Simulation summary

| Compound | Space group | Functional | Result |
|---|---|---|---|
| Co1 Rh1 Sc1 Zr1 | F-43m | r2SCAN meta-GGA | imaginary part of the dielectric constant due to interband transitions at 0.5 eV 67; imaginary part of the dielectric constant due to interband transitions at 0.75 eV 28; imaginary part of the dielectric constant due to interband transitions at 1 eV 21; imaginary part of the dielectric constant due to interband transitions at 1.25 eV 18; imaginary part of the dielectric constant due to interband transitions at 1.5 eV 15; imaginary part of the dielectric constant due to interband transitions at 2 eV 20 |
| CuAuAl | C2/m | r2SCAN meta-GGA | imaginary part of the dielectric constant due to interband transitions at 3 eV 9.6; imaginary part of the dielectric constant due to interband transitions at 5 eV 5.0 |
| B2 Lu1 Ru1 | Pnma | r2SCAN meta-GGA | imaginary part of the dielectric constant due to interband transitions at 3 eV 14; imaginary part of the dielectric constant due to interband transitions at 5 eV 9.9 |
| Bi2 Ga1 | P6/mmm | r²SCAN+rVV10 | imaginary part of the dielectric constant due to interband transitions at 3 eV 18; imaginary part of the dielectric constant due to interband transitions at 5 eV 3.2 |
| Li1 Pd2 Tl1 | I4/mmm | r2SCAN meta-GGA | imaginary part of the dielectric constant due to interband transitions at 0.5 eV 13; imaginary part of the dielectric constant due to interband transitions at 0.75 eV 11; imaginary part of the dielectric constant due to interband transitions at 1 eV 25; imaginary part of the dielectric constant due to interband transitions at 1.25 eV 27; imaginary part of the dielectric constant due to interband transitions at 1.5 eV 16; imaginary part of the dielectric constant due to interband transitions at 2 eV 12 |
| BaPt3Au2 | P6/mmm | r2SCAN meta-GGA | imaginary part of the dielectric constant due to interband transitions at 0.5 eV 26; imaginary part of the dielectric constant due to interband transitions at 0.75 eV 16; imaginary part of the dielectric constant due to interband transitions at 1 eV 18; imaginary part of the dielectric constant due to interband transitions at 1.25 eV 31; imaginary part of the dielectric constant due to interband transitions at 1.5 eV 33; imaginary part of the dielectric constant due to interband transitions at 2 eV 22 |
| Ba2 Ga2 Sr1 | P-3m1 | r2SCAN meta-GGA | imaginary part of the dielectric constant due to interband transitions at 0.5 eV 70; imaginary part of the dielectric constant due to interband transitions at 0.75 eV 28; imaginary part of the dielectric constant due to interband transitions at 1 eV 24; imaginary part of the dielectric constant due to interband transitions at 1.25 eV 26; imaginary part of the dielectric constant due to interband transitions at 1.5 eV 24; imaginary part of the dielectric constant due to interband transitions at 2 eV 13 |
| Cu1 S4 Sn2 Tl1 | Cmcm | r2SCAN meta-GGA | imaginary part of the dielectric constant due to interband transitions at 3 eV 9.5; imaginary part of the dielectric constant due to interband transitions at 5 eV 10 |
| Ag1 Ca1 Ga2 | Pnma | r2SCAN meta-GGA | imaginary part of the dielectric constant due to interband transitions at 0.5 eV 36; imaginary part of the dielectric constant due to interband transitions at 0.75 eV 24; imaginary part of the dielectric constant due to interband transitions at 1 eV 20; imaginary part of the dielectric constant due to interband transitions at 1.25 eV 19; imaginary part of the dielectric constant due to interband transitions at 1.5 eV 20; imaginary part of the dielectric constant due to interband transitions at 2 eV 25 |
| ZrVSi | I4/mmm | r2SCAN meta-GGA | imaginary part of the dielectric constant due to interband transitions at 0.5 eV 45; imaginary part of the dielectric constant due to interband transitions at 0.75 eV 34; imaginary part of the dielectric constant due to interband transitions at 1 eV 32; imaginary part of the dielectric constant due to interband transitions at 1.25 eV 30; imaginary part of the dielectric constant due to interband transitions at 1.5 eV 29; imaginary part of the dielectric constant due to interband transitions at 2 eV 22 |
| Cu11 Ga1 | Cmmm | r2SCAN meta-GGA | imaginary part of the dielectric constant due to interband transitions at 3 eV 6.6; imaginary part of the dielectric constant due to interband transitions at 5 eV 6.6 |
| Rh8Pt2Al | C2/m | r2SCAN meta-GGA | imaginary part of the dielectric constant due to interband transitions at 0.5 eV 276; imaginary part of the dielectric constant due to interband transitions at 0.75 eV 158; imaginary part of the dielectric constant due to interband transitions at 1 eV 96; imaginary part of the dielectric constant due to interband transitions at 1.25 eV 67; imaginary part of the dielectric constant due to interband transitions at 1.5 eV 49; imaginary part of the dielectric constant due to interband transitions at 2 eV 28 |